ScBr2Cl (C2/m) / TASK / theoretical TASK lowest direct band gap minus fundamental band gap: 0.02 eV
Al1 As1 Be1 Te1 (P63mc, No. 186) / TASK / theoretical TASK lowest direct band gap minus fundamental band gap: 0.44 eV
Ge3SiS8 (P-4m2) / TASK / theoretical TASK lowest direct band gap minus fundamental band gap: 0.25 eV
S2 Sb2 Se1 (Pnma, No. 62) / TASK / theoretical TASK lowest direct band gap minus fundamental band gap: 0.12 eV
ScBr3 (R-3) / TASK / theoretical TASK lowest direct band gap minus fundamental band gap: 0.16 eV
rutile TiO2 (P42/mnm) / TASK / theoretical TASK lowest direct band gap minus fundamental band gap: 0.00 eV
ZnGaAsS (Pmm2) / TASK / theoretical TASK lowest direct band gap minus fundamental band gap: 0.00 eV
Ag1 La1 O1 Te1 (P4/mmm, No. 123) / TASK / theoretical TASK lowest direct band gap minus fundamental band gap: 0.02 eV
In1 K1 S4 Sc2 (P2/m, No. 10) / TASK / theoretical TASK lowest direct band gap minus fundamental band gap: 0.11 eV
barium metatantalate (Fm-3m, No. 225) / TASK / theoretical TASK lowest direct band gap minus fundamental band gap: 0.00 eV
Ge2 O6 Ti1 (P42/mnm, No. 136) / TASK / theoretical TASK lowest direct band gap minus fundamental band gap: 0.00 eV
2H beta-gallium selenide / TASK / theoretical TASK lowest direct band gap minus fundamental band gap: 0.02 eV